Calculations on Sr<sub>4</sub>NiRe<sub>2</sub>O<sub>12</sub> (R-3m, rhombohedral) with DFT (r2SCAN) (remark: the magnetic order is undecided) yield a largest atomic moment of 1.67 μB, a magnetisation of 0.00 T and a lead of parallel spins over the best other order of 0.0 meV per magnetic atom.
With r²SCAN+U, we obtain for WCoPb₂O₆ (C2/m, No. 12) a largest atomic moment of 2.64 μB, a magnetisation of 0.00 T and a lead of parallel spins over the best other order of -7 meV per magnetic atom.
Calculations on perovskite-type LaRh<sub>3</sub>B with DFT (r2SCAN) (remark: the magnetic order is undecided) yield a largest atomic moment of 0.20 μB, a magnetisation of 0.08 T, a size of the spin polarisation at Fermi level of 30 % and a lead of parallel spins over the best other order of 2 meV per magnetic atom.
With r²SCAN+rVV10, we obtain for CuMnTe<sub>4</sub> (P2<sub>1</sub>/c, monoclinic) a largest atomic moment of 4.21 μB, a magnetisation of 0.32 T, a size of the spin polarisation at Fermi level of 75 % and a lead of parallel spins over the best other order of 7 meV per magnetic atom.
With DFT (r2SCAN), we obtain for NiSi<sub>26</sub>C<sub>27</sub> (F-43m, cubic) a largest atomic moment of 0.92 μB, a magnetisation of 0.00 T, a size of the spin polarisation at Fermi level of 0.00 % and a lead of parallel spins over the best other order of -43 meV per magnetic atom.
With DFT (r2SCAN), we obtain for Ca<sub>7</sub>AgPt<sub>24</sub>O<sub>48</sub> (Cmmm, orthorhombic) (remark: the magnetic order is undecided) a largest atomic moment of 0.16 μB, a magnetisation of 0.01 T and a size of the spin polarisation at Fermi level of 70 %.
Calculations on Zr6Ga2C (P21/c) with DFT (r2SCAN) (remark: the magnetic order is undecided) yield a largest atomic moment of 0.08 μB, a magnetisation of 0.07 T and a size of the spin polarisation at Fermi level of 16 %.
Calculations on La<sub>16</sub>CoO<sub>16</sub>Se<sub>3</sub>S<sub>8</sub> (Cm, monoclinic) with DFT (r2SCAN) (remark: the magnetic order is undecided) yield a largest atomic moment of 1.11 μB, a magnetisation of 0.00 T and a lead of parallel spins over the best other order of -1 meV per magnetic atom.